First-principles data

crystal & symmetry & method & result \\
\hline
C8H7N3O3S & P-1, triclinic & r2SCAN+rVV10 & mean electron effective mass 6.30 m_e \\
V3WTe7Se & R3m, rhombohedral & r2SCAN+rVV10 & mean Bader charge (V) 1.16 e; mean Bader charge (W) 0.73 e; mean Bader charge (Te) -0.49 e; mean Bader charge (Se) -0.78 e \\
Nd3TiSb5 & P63/mcm, hexagonal & r2SCAN+rVV10 & band centre from the Fermi level (filled shells, Sb 5p) -2.69 eV \\
Ni2TaAl & P63/mmc, hexagonal & r2SCAN meta-GGA & mean Bader basin volume (Ni) 16.4 Å³; mean Bader basin volume (Ta) 14.3 Å³; mean Bader basin volume (Al) 6.0 Å³ \\